DFT results

PBEsol on r²SCAN+rVV10 geometries run on a free-standing (100) film of 6 cation layers cut from polar orthorhombic (Pca21) Hf0.5Zr0.5O2, polar axis c, Hf and Zr in alternate planes, with 1 NH3 taken up on each face per 26 Å² cell (remark: not checked against measurements; the bare film is only metastable) finished: ΔE per adsorbed NH3 with respect to the clean film (negative when adsorption is favored) = -1.250 eV
r²SCAN-D4//ωB97X-D3(BJ) run on the gas-phase oxidative addition RhCl3 + HBr → RhHBrCl3 (remark: the same calculation in ωB97M-V missed its lab check on activation energies; a ground state's spin is unsure) finished: ΔH‡(298 K) relative to separated reactants on the triplet surface = 26.6 kJ mol⁻¹
DFT (r2SCAN) run on ScN in Fm-3m, tensile loading in the [110] direction, uniaxial stress state (remark: past the first instability in r2SCAN) finished: d(Sc–N) of the most stretched bond at tensile strain ε = 7.5% = 2.329 angstrom, d(Sc–N) of the most stretched bond at tensile strain ε = 10% = 2.359 angstrom, d(Sc–N) of the most stretched bond at tensile strain ε = 12.5% = 2.389 angstrom, d(Sc–N) of the most stretched bond at tensile strain ε = 15% = 2.421 angstrom, d(Sc–N) of the most stretched bond at tensile strain ε = 17.5% = 2.453 angstrom, d(Sc–N) of the most stretched bond at tensile strain ε = 20% = 2.486 angstrom
r²SCAN+rVV10 + transition-state theory with a kT/h prefactor run on an O vacancy near the interface of amorphous HfO2 on monolayer WS2, 1.6 Å into the amorphous HfO2 from interface 2, total charge +1, reaction: H in the O vacancy → the vacancy + H on a nearby anion (remark: one path at one site in one model; may include a change elsewhere in the stack; not checked against measurements) finished: order of magnitude, log10(k/s⁻¹), of the forward rate with zero-point vibrational energy correction at 125 °C = -19.6, order of magnitude, log10(k/s⁻¹), of the forward rate with zero-point vibrational energy correction at 400 °C = -6.1
PBE0-D3(BJ)/SMD//B3LYP-D4 run on the aqueous oxidation of the Ge-Si bond of GeHF2-SiH3 (a cluster model of SiGe) by H2O2, 3 further explicit waters, etchant at 1 mol/L, multistep oxidation (remark: this method missed its lab check; the change with temperature is unreliable; ωB97M-V's barriers for Ge and SiGe are far above those from measured etch rates) finished: log10(k_Eyring/s⁻¹) per bond at 80 °C with 1 mol/L etchant = 0.9
RPBE//r²SCAN+rVV10 run on initially bare (100) surface of ZrN after N→O exchange of 2.4 per nm², removal of one surface atom as ZrO2(g), in-plane supercell area: 0.84 nm2 (remark: not checked against measurements; an upper bound) finished: removal energy of the most easily removed site found, with surface species providing any ligands = 8.13 eV
DFT (PBEsol) run on hydroxylated (101) face of α-cristobalite SiO2 with 4.9 OH nm⁻² present as single silanols, band of the antisymmetric Si-C stretch of CH3 bonded to Si (mixed with the rock of CH3 bonded to Si; skeletal bend at Si bonded to two C and two O; one mode per cell) at the reacting site after the step O-H* + SiMe3(OMe) → O-SiMe2(OMe)* + CH4, slab model with a cell area of 1.6 nm² (remark: the product may have lower forms) finished: mean bond length ⟨r⟩ of the stretching bonds = 1.850 angstrom
harmonic transition-state theory on r²SCAN+rVV10//rev-vdW-DF2 run on reaction Rh(MeCp)(chd)* → Rh(MeCp)* + chd* on Rh(111) precovered with 5.7 NH per nm², 1.57 nm² cell, chd: 1,3-cyclohexadiene (remark: the same calculation in rev-vdW-DF2 missed its lab check on clean surfaces' barriers; DFT didn't follow the whole path; the slab's lower magnetic state isn't used; may be too fast, as any rise to the separated fragments isn't counted) finished: log10 k_fwd (s⁻¹) at 200 °C = -2.3, log10 k_fwd (s⁻¹) at 300 °C = 0.5, log10 k_fwd (s⁻¹) at 400 °C = 2.4, log₁₀ of the reaction probability per gas-surface collision at 300 °C, without blocking by the layer = -8.3
HSE06-D3(BJ)//r²SCAN+rVV10 run on NiCl2(10-14) carrying one additional NiCl2 formula unit, reaction Ni* + 2 Cl* + en(g) → NiCl2(en)(g) (en = ethylenediamine) at the added Ni atom (originally bonded to 4 Cl), in-plane supercell area: 1.44 nm2 (remark: not checked against measurements) finished: total reaction energy per atom removed = -0.83 eV
optB88-vdW//rev-vdW-DF2 run on elementary step Mo(cyclo[CCHCHCHCHCH])(ads) → Mo(ads) + cyclo[CCHCHCHCHCH](ads) on Mo(321) at an C precoverage of 7.2 nm⁻², periodic surface cell of 1.11 square nanometres (remark: the same calculation in rev-vdW-DF2 missed its lab check on clean surfaces' barriers; the surface itself rearranges; the layer rearranges into a higher form than its reference, and a lower one may exist; the barrier may be far too high, as the path may not begin at the reactant's lowest pose) finished: transition-state energy relative to the adsorbed reactant = 1.62 eV
optB86b-vdW on r²SCAN geometries run on TaN in P-6m2, Os on N's site, rich limits set by the pure elements or spontaneous vacancies, ignoring other compounds (remark: not checked against measurements; may not be converged with the cell's size) finished: Os impurity formation energy in the Ta-rich limit, referenced to bulk Os = 9.28 eV, Os impurity formation energy in the N-rich limit, referenced to bulk Os = 11.95 eV
DD-PBE0 on HSE06 geometries run on α-Al2O3 in R-3c, F_{O}-Zr_{Al}, charge -1, spin 1/2, about C1 symmetry, nucleus: O with 4 Al at 1.86 to 1.99 Å, 3.27 Å from the atom with the most spin finished: ¹⁷O Fermi contact term = -22.0 MHz, anisotropic ¹⁷O hyperfine coupling constant b (A∥ = a + 2b) = -2.34 MHz, ¹⁷O CQ = 2.39 MHz, net unpaired spin inside the atomic Voronoi polyhedron = 0.025 electrons
HSE06 on r²SCAN geometries run on Cl-doped CdTe (F-43m, 4.5×10²⁰ cm⁻³, 3.12% of Te sites substituted), neutral dopants in a periodic supercell, lattice constants fixed at the undoped r2SCAN+rVV10 values, without SOC (remark: not checked against measurements; the sampled k-points may miss some valleys) finished: Fermi energy measured from the bottom of the conduction band in the dopant-free host with as many added electrons and a uniform neutralizing background = 1.051 eV
rev-vdW-DF2 run on otherwise hydrogen-covered silicon (110) face, band of the Si-H stretch of SiH bonded to three Si (2 modes per cell) beside the reacting site before the step Si2H6(g) → SiH3* + SiH3* (at two bonded surface atoms (bare Ge and bare Ge)), slab model with a cell area of 1.3 nm² (remark: not checked against measurements) finished: integrated IR absorption intensity per cell, polarised along the surface normal = 20 km/mol
PBEsol at r²SCAN's lattice run on 4H-SiC, C_{Si}-Sc_{Si}, 4H structure, charge state -1, defect point group C1 finished: average distance between the defect C atom and 2 neighboring C atoms (96-site supercell, single k-point) = 1.609 angstrom
rev-vdW-DF2 on r²SCAN+rVV10 geometries run on Si46N32C26H28 model of a-SiCN:H at 21 at% H, reaction Si-N + H2 → Si-H + H-N of one molecule with one Si-N bond, cleavage of one typical 1.74 Å bond between the attacked Si (bonded to 2 N, 2 C) and N (bonded to 3 Si, at 90° and 129° to the cleaved bond) (remark: the same calculation in r2SCAN+rVV10 missed its lab check on reaction energies; the glass is a bond-switching model; other bonds change too; this glass's gap and easiest reactions may be those of defects; the attacked bond doesn't fully break) finished: energy change on reaction, starting from the free gas and the gas-free glass (negative when favoured) = 1.63 eV
LAK ΔSCF on r²SCAN geometries run on amorphous oxide with a metal composition of In:Ga:Zn = 3:2:1, O atom (neighbours Ga at 1.83 Å (which has 3 O), Ga at 1.88 Å (4 O), Zn at 2.01 Å (4 O); 1.74 Å from the defect) at an O vacancy (charge 0; the missing O was bonded to 1 In, 1 Ga and 1 Zn; nearest metals Zn at 2.1 Å, In at 2.3 Å, Ga at 2.5 Å, Ga at 2.6 Å and Zn at 3.2 Å) (remark: not checked against measurements; a learned potential made the glass) finished: O 1s core-level binding energy shift relative to the O average in the defect-free film = 0.00 eV
RPBE//rev-vdW-DF2 run on dissociation of adsorbed HCOOH into adsorbed HCOO and H on CO-precovered Ru(10-15) (8.9 CO per nm²), periodic surface cell of 1.35 square nanometres (remark: the search may have missed a lower arrangement of the layer; any barrier to entering the layer is left out) finished: TS energy vs. gas-phase reactant = 1.10 eV
r²SCAN molecular dynamics run on Cl/NiAl(110) at a coverage of 8.7 atoms/nm² on the initially bare surface, recoil ejection of Cl from the surface, kick along the outward normal to the Cl atom, which has 1 Cl-Ni and 2 Cl-Al bonds to the surface and is outermost, 0.92 nm² cell at 0 K (remark: not checked against measurements; the fragment may still share charge with the slab where its flight was stopped; from the kinematics of one elastic head-on hit from behind, so not a sputtering threshold) finished: lowest helium ion kinetic energy that can impart the threshold recoil = 10.3 eV, lowest neon ion kinetic energy that can impart the threshold recoil = 4.04 eV, lowest argon ion kinetic energy that can impart the threshold recoil = 3.75 eV, lowest krypton ion kinetic energy that can impart the threshold recoil = 4.47 eV, lowest xenon ion kinetic energy that can impart the threshold recoil = 5.58 eV, threshold electron energy for knock-on ejection = 57.2 keV
DFT (r2SCAN) run on Ru-site Cu at the coincidence interface of RuAl(110) on O-terminated α-quartz SiO2(0001), 1 solute per 1.26 nm², 10:6 surface unit cell match, twist angle 0°, SiO2 strain 1.1% and -1% (remark: not checked against measurements; an idealized interface, with no sites tried inside the SiO2; the partner has distorted; may not be fully relaxed; the host has moments that may be an artifact; the interface was relaxed in a higher electronic state; the conductor would break within itself first; the fracture surfaces are metastable; the bare oxygen-rich face may have a lower form) finished: E_seg^FS, substitutional solute from bulk RuAl to the RuAl fracture surface (negative = bound) = -0.16 eV
r²SCAN+rVV10 with HSE06 band edges run on α-As2Se3, W_{i} defect, optimal growth conditions for doping, W at -1.38 eV on a chemical-potential scale where the pure element is 0 (remark: a lower state may be missing; not checked against measurements) finished: formation energy (charge -3, Fermi level at VBM) = 8.59 eV, formation energy (charge -4, Fermi level at VBM) = 10.76 eV
ωB97X-D3(BJ) run on reactant complex of the gas-phase oxidative addition Cu(hfac) + H2O → CuH(hfac)(OH), singlet; hfac: hexafluoroacetylacetonate finished: O–H separation for the bond that undergoes scission in the reaction = 0.97 angstrom, Mayer bond order for the oxygen–hydrogen bond that undergoes cleavage in the reaction = 0.95, d(Cu–O) for the bond formed by the reaction = 2.00 angstrom, MBO of the Cu–O bond that forms in the reaction = 0.39, d(Cu–H) for the bond formed by the reaction = 2.39 angstrom, MBO of the Cu–H bond that forms in the reaction = 0.00
HSE06-D3(BJ) on r²SCAN+rVV10 geometries run on parallel bilayer GaS with AbbA BccB stacking, -4% in-plane biaxial strain, sites labeled bottom to top, uppercase for anions and lowercase for cations (remark: not checked against measurements) finished: potential step (top vacuum minus bottom vacuum) = -10.2 mV
DFT (r2SCAN) run on amorphous oxide with a metal composition of In:Ga:Zn = 2:3:1, O atom (bonded to 1 In and 2 Ga; 3.22 Å from the defect) at an O vacancy with one H 2.1 Å away (charge -1; as H on metal; the missing O was bonded to 1 In and 2 Ga; the metals nearest to the vacant site are Ga at 1.6 Å, Ga at 1.6 Å, In at 2.3 Å, Ga at 3.5 Å and Ga at 3.8 Å) (remark: such values missed their lab check; a learned potential made the glass; metals trap two of the electrons, and in HSE06 such forms are almost never as stable as charge +1) finished: ¹⁷O quadrupole coupling constant (C_Q) = 6.18 MHz, ηQ = 0.57
RPBE//rev-vdW-DF2 run on CH2CHCH(CH2)O(ads) on Ir(100) (remark: the same calculation in rev-vdW-DF2 missed its lab check) finished: formation energy taking CH4(g), H2O(g) and H2(g) as reference states = 4.68 eV
rev-vdW-DF2 run on iodine adatom on Si-terminated Mo3Si(110) bearing 11.8 preadsorbed Si atoms per square nanometre, periodic surface cell of 1.35 square nanometres (remark: this method missed its lab check on clean surfaces; the surface itself rearranges) finished: adsorption energy E_ads (negative = bound) = -2.53 eV, change in adsorbate binding energy from the clean surface (positive = weakened, negative = strengthened) = 0.03 eV
PBEsol on r²SCAN geometries run on TiC in Fm-3m, Ga_{Ti} defect (remark: not checked against measurements) finished: dissolution energy of Ga with elemental bulk Ga and Ti as reference states = 5.64 eV
hybrid DFT (HSE06) run on AlN, B_{Al}-Ge_{Al}, charge 0, spin 1/2, about C1 symmetry, nucleus: N with 3 Al at 1.88 to 1.90 Å and 1 Ge at 1.95 Å, 1.95 Å from the atom with the most spin (remark: this charge is never the stable one) finished: ¹⁴N HFC principal value Aii (lowest in magnitude) = 28.0 MHz, ¹⁴N HFC principal value Aii (second largest in magnitude) = 28.2 MHz, largest-magnitude principal component of the nitrogen-14 hyperfine interaction = 37.0 MHz, core spin-polarisation contribution to the ¹⁴N Fermi contact term = -2.26 MHz
r²SCAN-D4//ωB97X-D3(BJ) run on protonolysis reaction Al(CH3)Cl2(g) + HCl(g) → AlCl3(g) + CH4(g) (remark: the same calculation in ωB97M-V missed its lab check on activation energies) finished: enthalpic barrier at 298 K from infinitely separated reactants along the singlet reaction path = -6.6 kJ mol⁻¹
DFT (r2SCAN) run on Ru substituting for Si at the coincidence interface of C54 TiSi2(001) with Si-terminated 3C-SiC(111), solute on the Si sublattice 3.2 Å from the interface plane, one solute atom per 0.59 nm² of interface, 3:7 surface-cell coincidence, in-plane rotation of 10.7°, in-plane strains of 1.6% and 1% in SiC, a the shortest and c the longest lattice vector (remark: not checked against measurements; an idealized interface, with no sites tried inside the SiC) finished: segregation energy relative to a substitutional site in bulk TiSi2 (negative = favorable segregation) = -1.61 eV
harmonic transition-state theory on rev-vdW-DF2 run on the reaction Al(CH3)3* → Al(CH3)2* + CH3* on Al-terminated RuAl(100) precovered with 2.5 Me-amd per nm², 1.61 nm² cell, Me-amd: N,N'-dimethylacetamidinate (remark: this method missed its lab check on clean surfaces' barriers; the layer rearranges into a higher form than its reference, and a lower one may exist; any barrier to entering the layer is left out) finished: log₁₀ of the reaction probability per gas-surface collision at 300 °C, without blocking by the layer = -6.7
r²SCAN+rVV10 run on B- and P-doped silica glass with B:P:Si = 3:2:14 (simulated as Si28B6P4O75), reaction P-O + HCl → P-Cl + H-O of one molecule with one P-O bond, one low-TS site: 1.57 Å P–O bond, target P with 4 O nearest neighbours, departing O with 1 P and 1 Si nearest neighbours at an angle of 151° to the bond, at the saddle point (remark: the glass is a bond-switching model; other bonds change too; the highest of 3 saddles) finished: imaginary normal-mode frequency with the remainder of the glass matrix immobilized = 199 1/cm, internuclear distance r between the attacked phosphorus and the leaving oxygen = 2.21 angstrom, r(P_attacked–Cl_molecule) = 2.03 angstrom, internuclear distance r from the transferred H to the Cl of the attacking molecule = 3.61 angstrom, interatomic distance between the departing O and the migrating H = 1.50 angstrom